{"formula": "Rb2HgS2", "sg": "I4/mmm", "xc": "r2SCAN+rVV10", "net spin moment [μB/atom]": 0.00}